orthorhombic LiGe2N3 [Cmc21, orthorhombic]; PBEsol; mass density: 4.85 g/cm3
tetragonal Ta2VSi [I-42m, tetragonal]; r2SCAN; mass density: 11.64 g/cm3; atomization energy per atom: 6.70 eV atom⁻¹; electronic density of states at the Fermi level N(EF): 0.30 per eV per atom
Pd3TlPbS2 [R-3m]; r2SCAN; rms electron velocity at the Fermi level: 3.42 10⁵ m/s; ωp,mid/ωp,min: 1.1
cubic TiTa2Re [Fm-3m, cubic]; PET-OMAD, Reuss's bound at 300 K (on a structure that the potential relaxed and DFT didn't); MLFF Reuss bound on the bulk modulus at T = 300 K: 196 GPa